Task: estimate the revTPSS result for Ge2 Sb1 V1 (space group R3m).
Answer: near-Fermi-level density of states (DOS, window half-width ≈ 0.2 eV) 0.746 states/eV per atom and mean magnitude of the group velocity on the Fermi surface 2.555 10⁵ m/s

Task: estimate the r2SCAN result for In2 Pb1 Sn1 Sr2 (space group P3m1) (on the lattice of Sr2In2GaPb).
Answer: near-Fermi-level density of states (DOS, window half-width ≈ 0.2 eV) 0.269 states/eV per atom

Task: estimate the PBE+D3(BJ) result for Hf1 Re1 S2 Se2 (space group P-6m2).
Answer: near-Fermi-level density of states (DOS, window half-width ≈ 0.2 eV) 0.431 states/eV per atom

Q: What does PBEsol give for SrLaFe2O6 (space group P4/mmm) (no spin)?
A: The near-Fermi-level density of states (DOS, window half-width ≈ 0.2 eV) is 1.417 states/eV per atom.

Q: What does optB86b-vdW give for PtNi3Ge4 (space group Pm) (+1.5% biaxial strain in the (100) plane)?
A: The near-Fermi-level density of states (DOS, window half-width ≈ 0.2 eV) is 0.350 states/eV per atom.

Task: estimate the PW91 result for HfZrTi2Si4 (space group Pm) (+3.6% biaxial strain in the (001) plane, other dimensions held).
Answer: near-Fermi-level density of states (DOS, window half-width ≈ 0.2 eV) 0.309 states/eV per atom

Q: What does PBE give for Al1 Sb2 Sc1 (space group P4/mmm)?
A: The near-Fermi-level density of states (DOS, window half-width ≈ 0.2 eV) is 0.406 states/eV per atom and the mean magnitude of the group velocity on the Fermi surface is 5.585 10⁵ m/s.

Q: What does PBEsol give for Ag1 Cu2 Pt1 (space group P2/m) (+1% biaxial strain in the (001) plane)?
A: The near-Fermi-level density of states (DOS, window half-width ≈ 0.2 eV) is 0.337 states/eV per atom, the mean magnitude of the group velocity on the Fermi surface is 7.459 10⁵ m/s, the strain-induced change in total energy is 2.544 meV atom⁻¹ and the average of the two in-plane principal stresses (tension taken as positive) is 2.915 GPa.

Task: estimate the PBE result for rocksalt ZrO (space group Fm-3m).
Answer: near-Fermi-level density of states (DOS, window half-width ≈ 0.2 eV) 0.507 states/eV per atom

Q: What does r²SCAN+rVV10 give for Al2 Ge2 Te5 (space group P-3m1) (remark: doubtful)?
A: The near-Fermi-level density of states (DOS, window half-width ≈ 0.2 eV) is 0.107 states/eV per atom.

Task: estimate the TPSS result for hcp Ir (space group P63/mmc) (at 10 GPa).
Answer: near-Fermi-level density of states (DOS, window half-width ≈ 0.2 eV) 1.132 states/eV per atom

Task: estimate the PBE+D3(BJ) result for Hf2ZrSe4Te2 (space group C2/m) (+3% biaxial strain in the (100) plane) (remark: doubtful).
Answer: near-Fermi-level density of states (DOS, window half-width ≈ 0.2 eV) 0.118 states/eV per atom

Q: What does PBEsol give for ordered Ta0.5Nb0.5Cr2 (space group F-43m)?
A: The near-Fermi-level density of states (DOS, window half-width ≈ 0.2 eV) is 1.029 states/eV per atom.

Task: estimate the PBEsol result for As1 Cu1 Se2 (space group P-4m2).
Answer: near-Fermi-level density of states (DOS, window half-width ≈ 0.2 eV) 0.361 states/eV per atom, mean magnitude of the group velocity on the Fermi surface 3.959 10⁵ m/s and ΔE (vs. R3m phase) -2.82 meV atom⁻¹

Task: estimate the LDA result for TaSi4C4Sn (space group R3m).
Answer: near-Fermi-level density of states (DOS, window half-width ≈ 0.2 eV) 0.345 states/eV per atom

Q: What does r2SCAN give for C3 Ta2 Ti1 (space group P-3m1) (on the lattice of HfTa2C3)?
A: The near-Fermi-level density of states (DOS, window half-width ≈ 0.2 eV) is 0.317 states/eV per atom.